SevenNet-0 (machine-learned potential) gives Mn_Mo (next to 6 Ge and 4 Si) in Mo2WGe3Si3 (Cm) (site fraction 1/6) a substitution energy of 1.08 eV. r²SCAN+rVV10 gives Si substituting for Sb in In2Ga2As3Sb (Fmm2) (1 in 4) a substitution energy of 1.08 eV. OFR2 gives Ru_Ti in TiS (P63/mmc) (site fraction 1/18) (remark: doubtful: it includes the strain energy of another functional's geometry) a substitution energy of 2.85 eV. r²SCAN predicts that Lu_Ba (site 3 of 3) in 6H-Ta2Ba4O9 (P63/m) (site fraction 1/8) has a substitution energy of 0.53 eV. LDA gives S_As (site 3 of 8) in ordered In0.625Al0.375As (R3m) (site fraction 1/24) (remark: doubtful: it includes the strain energy of another functional's geometry) a substitution energy of 0.08 eV. r²SCAN gives As_Ge in AuBaGe (P213) (site fraction 1/8) a substitution energy of -0.64 eV. MACE-MPA-0 (machine-learned potential) predicts that Fe_Ta in PtTaS2Se2 (P3m1) (site fraction 1/4) (remark: doubtful: it includes the strain energy of another functional's geometry) has a substitution energy of 1.61 eV. r²SCAN+SOC predicts that Sc substituting for Ti (site 2 of 2) in Ti4SnC2P (P-6m2) (1 in 16) (remark: doubtful: it includes the strain energy of another functional's geometry) has a substitution energy of 0.20 eV. GGA-PBEsol gives Bi_Pb in PbCdRb2 (Cmcm) (site fraction 1/8) (remark: doubtful) a substitution energy of -0.62 eV. PET-OMAD-S (machine-learned potential) gives Ga substituting for In (site 2 of 4) in HgIn4P4S (R3m) (1 in 16) a substitution energy of -0.27 eV. r²SCAN gives Cl_I in PbThI6 (P-31c) (site fraction 1/24) a substitution energy of -0.91 eV. MACE-MPA-0+D3(BJ) (machine-learned potential) predicts that H_O (site 2 of 4) in BiIO4 (Pca21) (site fraction 1/16) has a substitution energy of 2.50 eV. GGA-PBEsol predicts that Mg_Cu in auricupride (Cu3Au) (site fraction 1/24) has a substitution energy of -0.61 eV. r²SCAN+rVV10 predicts that H_O (site 3 of 3) in thortveitite-type Lu2Si2O7 (site fraction 1/28) has a substitution energy of 6.96 eV. PET-OMat-S (machine-learned potential) gives boron on the copper site in BaCu₂O₂ (I4₁/amd) (on 1 of 12 sublattice sites) a substitution energy of -0.63 eV. HSE06 predicts that S_I in BaH4O2I2 (C2/c) (site fraction 1/8) has a substitution energy of 2.32 eV.